Calculated properties

gaseous Ru(acac)2(NH2)2(CO), acac: acetylacetonate / PW6B95-D3(BJ)//ωB97X-D3(BJ) (remark: a species has a lower, rearranged form) / energy of the triplet relative to the singlet: 38.3 kJ/mol
gaseous Rh(CH3O)2Cl / PW6B95-D3(BJ)//ωB97X-D3(BJ) / energy of the triplet relative to the singlet: 14.6 kJ/mol
gaseous Rh(OH)Cl2 / ωB97M-V//ωB97X-D3(BJ) (remark: a ground state's spin is unsure) / energy of the triplet relative to the singlet: 9.9 kJ/mol
gaseous NiH(GeH3)Cl2 / r²SCAN-D4//ωB97X-D3(BJ) (remark: spin-contaminated; a species has a lower, rearranged form) / energy of the triplet relative to the singlet: 7.2 kJ/mol